At the DFT (r2SCAN) level, Ba2SmReO6 (space group Fm-3m) (remark: With all its spins parallel, the crystal lies 18 meV per spin above this order in r2SCAN, which is far more than in the model. So its spins don't follow the model, and none of these values can be relied on) shows a Weiss constant θ without 4f-electron moments of 27 K.
According to DFT (r2SCAN), Er3NiGaS7 (space group P63) has a Weiss constant θ without 4f-electron moments of -124 K.
According to DFT (r2SCAN), TbCoSi (space group P4/nmm) has a Weiss constant θ without 4f-electron moments of -130 K.
According to DFT (r2SCAN), Sr2HoReO6 (space group Fm-3m) has a Weiss constant θ without 4f-electron moments of 186 K.
At the DFT (r2SCAN) level, Dy3NiAlS7 (space group P63) shows a Weiss constant θ without 4f-electron moments of -116 K.